triclinic ZrTi₄Mn in P1̄, no. 2 | PBEsol | calculated E_gap 0.00 eV
tetragonal sodium bisulfide in I4/m, no. 87 | r2SCAN | lattice parameter along the a axis 7.305 Å | length of lattice vector c 7.824 Å | density 1.784 g/cc | nearest-neighbor distance averaged over all atoms 1.863 Å | d_min(H–first shell) 1.353 Å | distance from H to its farthest first-shell neighbor 1.353 Å [lab value: NaHS (R-3m): density = 1.79 g/cm³ (given as specific gravity)]
orthorhombic Nb₃TiCN₂ in Immm, no. 71 | PBEsol | heat of formation -1.08 eV per atom
triclinic silver(II) sulfate in P1̄, no. 2, (010) in-plane biaxial strain of +1.5% | WC | atomic volume 13.7 Å³/atom
hexagonal CsRbNaP in P6₃mc, no. 186 | PBEsol | atomic volume 35.2 Å³/atom
orthorhombic MgZrCo in Cmcm, no. 63, pressure: 6 GPa | HSE06 | calculated E_gap 0.00 eV
NaLaTe2 in R-3m | r2SCAN | density 4.959 g/cc | nearest-neighbor distance averaged over all atoms 3.254 Å | lattice parameter along the a axis 4.644 Å | length of lattice vector c 22.43 Å | ⟨d⟩ from the Na site to its 6 NNs 3.299 Å
tetragonal CdSb₂ in I4₁22, no. 98 | LDA | electronic DOS in a window of about ±0.2 eV centered on the Fermi energy 0.138 states/eV per atom
monoclinic Hf₂TiSnS₄Se₄ in C2/m, no. 12 | rVV10 (remark: doubtful: it relaxed to a cell whose proportions differ from the given one's by over 8%) | electronic DOS in a window of about ±0.4 eV centered on the Fermi energy 0.206 states/eV per atom | VRH shear modulus G 21.05 GPa | Young's modulus E in the Hill approximation 53.30 GPa | highest Gamma-point phonon wavenumber of the calculated cell 313.3 1/cm | mixing energy relative to HfTiS₂Se₂ and HfSnS₂Se₂ in the P3̄m1 structure 17.64 meV atom⁻¹ | ν_VRH 0.266
Sr2PdAgN in P4/mmm | PBEsol | heat of formation -0.44 eV per atom
rhombohedral caesium dichlorobromide in R3̄m, no. 166 | LDA | min. optical phonon freq. at Γ (imag. as negative) 68.82 1/cm | mean clamped-ion dielectric constant 3.809 | polarization-averaged long-wavelength refractive index 1.952 | birefringence Δn (ne − no) 0.627
monoclinic GeFBr in C2/m, no. 12 | DD-RSH-CAM | calculated direct gap Eg,dir 4.715 eV